HfSnS4 (P3m1, trigonal), +0.75% shear strain between [1-100] and [11-20] by r2SCAN+D3(BJ) => average nearest-neighbor distance ⟨dNN⟩ 2.546 Å, shortest center-to-vertex distance in the S coordination polyhedron 2.534 Å, distance from S to its farthest first-shell neighbor 2.568 Å
Zr2TiSiO8 (I-4m2), +2% biaxial strain in the (001) plane, other dimensions held by PBE => average nearest-neighbor distance ⟨dNN⟩ 1.816 Å, shortest center-to-vertex distance in the O coordination polyhedron 1.661 Å, distance from O to its farthest first-shell neighbor 1.816 Å
In3GaPAs3 (R3m, rhombohedral), +3% uniaxial strain along [11-20], other dimensions held by PBEsol => average nearest-neighbor distance ⟨dNN⟩ 2.559 Å, shortest center-to-vertex distance in the As coordination polyhedron 2.466 Å, distance from As to its farthest first-shell neighbor 2.641 Å
CoPdNi2Ge4 (Pm), +1.5% uniaxial strain along [100], other dimensions held by PBEsol => average nearest-neighbor distance ⟨dNN⟩ 2.357 Å, shortest center-to-vertex distance in the Pd coordination polyhedron 2.419 Å, distance from Pd to its farthest first-shell neighbor 2.901 Å
FeRhGe (P-62m, hexagonal), +6.75% shear strain between [11-20] and [1-100] by PBEsol => average nearest-neighbor distance ⟨dNN⟩ 2.441 Å, shortest center-to-vertex distance in the Ge coordination polyhedron 2.373 Å, distance from Ge to its farthest first-shell neighbor 2.692 Å
CsCl-type LuAu, -3% biaxial strain in the (111) plane, other dimensions held by r2SCAN => average nearest-neighbor distance ⟨dNN⟩ 2.957 Å, shortest center-to-vertex distance in the Au coordination polyhedron 2.957 Å, distance from Au to its farthest first-shell neighbor 3.038 Å
HfZrS4, sheet, +2% biaxial strain in its plane by LDA => average nearest-neighbor distance ⟨dNN⟩ 2.534 Å, distance between the outermost atomic planes 2.821 Å, shortest center-to-vertex distance in the Hf coordination polyhedron 2.527 Å, distance from Hf to its farthest first-shell neighbor 2.535 Å
GaAlAsSb (R3m, rhombohedral), on the lattice of GaAlPSb by PBE => average nearest-neighbor distance ⟨dNN⟩ 2.494 Å, average distance from the As site to its 4 nearest neighbors 2.483 Å
HfV3Si8 (Amm2), +1.5% uniaxial strain along [001], other dimensions held by PBEsol => average nearest-neighbor distance ⟨dNN⟩ 2.466 Å, shortest center-to-vertex distance in the Hf coordination polyhedron 2.643 Å, distance from Hf to its farthest first-shell neighbor 2.850 Å
CaMg2Al2 (Cm, monoclinic), on the lattice of BaMg2Al2 by PBE => average nearest-neighbor distance ⟨dNN⟩ 2.937 Å, average distance from the Ca site to its 18 nearest neighbors 3.854 Å
ScAgOS (I-4m2), on the lattice of ErAgOS by PBE => average nearest-neighbor distance ⟨dNN⟩ 2.385 Å, d_avg (Sc site to first-shell neighbours) 2.479 Å
Sr2CdWO6 (Fm-3m, cubic), on the lattice of Sr2MgWO6 by PBEsol => average nearest-neighbor distance ⟨dNN⟩ 2.074 Å, average distance from the Cd site to its 6 nearest neighbors 2.084 Å